DFT results

HSE06 gives CdTe (cadmium telluride) (sheared by +1.5% between the [001] and [110] axes) a calculated energy band gap of 1.46 eV. As measured, unstrained CdTe (zincblende, F-43m) has a band gap of 1.4 eV.
sX-LDA gives In4P3As [No. 25] a calculated energy band gap of 0.78 eV.
DD-RSH-CAM gives 8H-zinc sulfide [No. 186] a calculated energy band gap of 4.10 eV. Experiment gives it a band gap of 3.83 eV (8H).
r²SCAN-L gives GeSe2 [C2221] (on the lattice of SiSe2) a calculated energy band gap of 1.35 eV. Experiment gives unstrained GeSe2 (amorphous) an optical gap of 2.18 eV (298 K, Tauc gap).
HSE06 predicts that BaSb [No. 12] has a calculated energy band gap of 0.00 eV.
HSE06+D3(BJ) gives Hf2NbTe2 [I4/mmm] a calculated energy band gap of 0.00 eV.
r²SCAN+D4 gives B2 potassium hydride a calculated energy band gap of 2.83 eV.
r²SCAN+rVV10 predicts that L12 TiPd3 [Pm-3m] (-1.5% biaxial strain in the (111) plane) has a calculated energy band gap of 0.00 eV.